Computed values

formula	symmetry	case	functional	remark	result	lab value
CaPtAs	P-6m2, #187	-	GGA-PBEsol	doubtful	density of electronic states g(E) within roughly 0.4 eV on either side of the Fermi level 0.445 states/eV per atom	-
Na9Ag3Sb4O16	P2, #3	-	HSE	-	CBM effective mass 0.38 m0	-
Sc2Pt4AlSi3	P-4m2	neutral Si-on-Sc antisite, 40-atom cell, from the pure elements	r²SCAN	-	E_form 4.3 eV	-
La2CrIr3P4	P-4m2, #115	point defect Cr_P^{0} (site 1 of 3), 30-atom cell, from the pure elements	PET-OMat-S (machine-learned potential)	not the ground state	E_form 2.0 eV	-
BaPtGaSnGe	Aem2	-	HSE	-	volume per atom 23 A^3/atom	-
BeH2 (beryllium dihydride)	I-42d, #122	(110)-oriented surface, 5.6 Å film	r²SCAN	-	surface energy σ 1.0 J/m²	-
YBi2ScO6	P1, #1	-	LAK	-	photon energy at which the absorption coefficient reaches 10 μm⁻¹ 3.639 eV; 589 nm reflectivity 15.97 %; refractive index n (λ = 589 nm) 2.332; extinction coefficient κ (λ = 589 nm) 0.000; refractive index n (λ = 193 nm) 2.373; extinction coefficient κ (λ = 193 nm) 1.523	-
Cd3Hg2Zn2S7	Cm, #8	point defect Bi_Hg (site 1 of 2), 1 in 6	SevenNet-0 (machine-learned potential)	-	substitution energy -0.1 eV	-
B-tantalum(V) oxide	C2/c, #15	point defect Cu_Ta, 1 in 12	GGA-PBEsol	-	calculated widest gap in the density of states around E_F 2.905 eV; calculated energy separation between the highest filled and lowest empty states 0.036 eV	undoped Ta2O5 (phase not stated): band gap = 4.0 eV (approximate)
GdZnPO	R-3m	-	r²SCAN	-	volume per atom 17 A^3/atom	-
InSb (indium monoantimonide)	P3m1, #156	point defect Se_In, 1 in 18	PET-OMat-S+D3(BJ) (machine-learned potential)	-	substitution energy 1.4 eV	-
Ba2Mg4GaSn3	P-4m2	neutral Mg vacancy (site 2 of 3), 30-atom cell, from the pure elements	r²SCAN	doubtful: the cell's symmetry or starting geometry may have kept it from a lower structure	E_form 2.1 eV	-